{"formula": "PdGe2", "sg": "Fm-3m, No. 225", "xc": "r2SCAN", "maximum phonon frequency [cm-1]": 195, "mean vibrational frequency [cm-1]": 129, "θD (from mean phonon frequency) [K]": 247, "width of the widest forbidden frequency range between phonon bands [cm-1]": 0, "zero-point vibrational energy [meV atom⁻¹]": 24.0, "specific heat cv at 298 K [J g⁻¹ K⁻¹]": 0.287}
{"formula": "MgZn3O4", "sg": "Pmn21", "xc": "r2SCAN", "maximum phonon frequency [cm-1]": 630, "highest zone-centre LO frequency [cm-1]": 630, "mean vibrational frequency [cm-1]": 340, "θD (from mean phonon frequency) [K]": 651, "width of the widest forbidden frequency range between phonon bands [cm-1]": 72, "zero-point vibrational energy [meV atom⁻¹]": 63.2}
{"formula": "AgY2F7", "sg": "R-3m, No. 166", "xc": "r2SCAN", "maximum phonon frequency [cm-1]": 575, "highest zone-centre LO frequency [cm-1]": 575, "mean vibrational frequency [cm-1]": 234, "θD (from mean phonon frequency) [K]": 449, "width of the widest forbidden frequency range between phonon bands [cm-1]": 18, "zero-point vibrational energy [meV atom⁻¹]": 43.6}
{"formula": "Ir2ZnS4", "sg": "Fd-3m, No. 227", "xc": "r2SCAN", "maximum phonon frequency [cm-1]": 406, "mean vibrational frequency [cm-1]": 252, "θD (from mean phonon frequency) [K]": 483, "width of the widest forbidden frequency range between phonon bands [cm-1]": 62, "zero-point vibrational energy [meV atom⁻¹]": 46.8, "specific heat cv at 298 K [J g⁻¹ K⁻¹]": 0.263}